compound	case	theory	remark	result
gas-phase dissociative electron attachment e⁻ + Ru(EtCp)(dmpd) → Ru(dmpd) + EtCp⁻	dmpd: 2,4-dimethylpentadienyl	r²SCAN-D4//ωB97X-D3(BJ)	not checked against measurements	thermochemical threshold at 0 K 3.63 eV
overlayer of CH₃C on Al-terminated RuAl(100)	supercell area of 1.07 nm²	RPBE//rev-vdW-DF2	not checked against measurements	average formation energy per adsorbed species at 0.9 per square nanometre, relative to CH₄ and H₂ in the gas phase 3.32 eV; average formation energy per adsorbed species at 2.8 per square nanometre, relative to CH₄ and H₂ in the gas phase 3.38 eV; average formation energy per adsorbed species at 3.7 per square nanometre, relative to CH₄ and H₂ in the gas phase 3.41 eV; average formation energy per adsorbed species at 4.7 per square nanometre, relative to CH₄ and H₂ in the gas phase 3.41 eV; average formation energy per adsorbed species at 5.6 per square nanometre, relative to CH₄ and H₂ in the gas phase 3.40 eV; average formation energy per adsorbed species at 6.5 per square nanometre, relative to CH₄ and H₂ in the gas phase 3.45 eV
amorphous InGaZnO4 with 6.9 OH per nm²	reaction OH* + N2H4 → NHNH2* + H2O (surface group's replacement), 1.16 nm² cell	RPBE//r²SCAN+rVV10	not checked against measurements; a higher saddle may lie on the way; one patch of a glass that a learned potential made; the barrier may be largely the molecule's release from another site	forward barrier from the adsorbed state 0.87 eV; E(TS) − E(separated reactants) 0.69 eV; E(TS) − E(adsorbed products) 0.78 eV; largest energy rise from any state to any later state along the reaction coordinate, including product desorption 0.87 eV
gaseous RhCp(CO)(N2)	name: carbonyl(cyclopentadienyl)(dinitrogen)rhodium	ωB97X-D3(BJ)	-	ZPE correction 2.763 eV
H loss from cyclo[CH(O)CH₂CH₂CHCHCH₂CH₂CH]* to the surface, giving cyclo[C(O)CH₂CH₂CHCHCH₂CH₂CH]* + H*, on Cu(111)	-	RPBE//rev-vdW-DF2	-	energy barrier for the surface reaction from the adsorbed initial state 1.13 eV
gas-phase reaction Zn(C2H5)Cl → Zn(C2H5) + Cl	-	a collision-limit estimate on CCSD(T)//PBE0-D3(BJ) with Lindemann falloff	not checked against measurements	upper-limit log10 k (k in s⁻¹) at 300 °C with 100 Pa of N₂ as bath gas -24.6
reaction Ru(EtCp)(dmpd)* → Ru(cyclo[C(CHCH3)CHCHCHCH])(dmpd)* + H* on Ru(0001) precovered with 0.6 dmpd per nm²	1.59 nm² cell, dmpd: 2,4-dimethylpentadienyl	r²SCAN+rVV10//rev-vdW-DF2	the same calculation in rev-vdW-DF2 missed its lab check on clean surfaces' barriers; it binds differently on the clean surface	transition-state destabilisation relative to the clean surface, both energies referenced to the gas (positive = less stable) 0.30 eV
first transition state in the aqueous cleavage of the Si-O bond of Si(OH)3-OAl(OH)3⁻ (a cluster model of a silicate of Al) by water	3 further explicit waters, in pure water, associative path; at this point: Si-O forms and 2 H transfers	ωB97M-V/SMD//B3LYP-D4	-	WBI(Si–O_leaving) 0.65; IAO charge on the central Si atom 1.86 e; intrinsic atomic orbital (IAO) charge of the departing oxygen -1.01 e; WBI of the forming Si–O bond 0.50